Simulation summary

* orthorhombic LaY2C3O9F3 (space group Amm2): r2SCAN average distance from Y to its 11 nearest neighbors 2.530 angstrom